When B on C's site in 4H-SiC in P63mc (4H polytype, charge +1, spin 1, on the quasi-cubic site of C, about Cs symmetry, nucleus: Si with 3 C at 1.87 to 1.88 Å and 1 B at 2.01 Å, 2.01 Å from the atom with the most spin) is calculated with PBEsol on HSE06 geometries (remark: the ground state is unsure; the isotropic part lacks core polarization), the ²⁹Si a_iso is -3.50 MHz and the ²⁹Si anisotropic hyperfine parameter b (with A∥ = a + 2b) is -5.90 MHz.
We ran r²SCAN on HSE06 geometries on Os in an interstitial position (Os_i) in Si (charge -1, spin 1/2, about D2d symmetry, nucleus: Si with 4 Si at 2.35 to 2.36 Å, 5.95 Å from the atom with the most spin, mean of 4 alike) (remark: the isotropic part lacks core polarization) and found that its ²⁹Si a_iso is 3.10 MHz and its ²⁹Si anisotropic hyperfine parameter b (with A∥ = a + 2b) is -0.23 MHz.
We ran PBEsol on HSE06 geometries on a vacancy of Si next to interstitial O in beta-Si3N4 in P63/m (charge +3, spin 1/2, about C1 symmetry, nucleus: Si with 4 N at 1.71 to 1.89 Å, 2.91 Å from the atom with the most spin) (remark: the isotropic part lacks core polarization) and found that its ²⁹Si a_iso is -12.2 MHz and its ²⁹Si anisotropic hyperfine parameter b (with A∥ = a + 2b) is -2.21 MHz.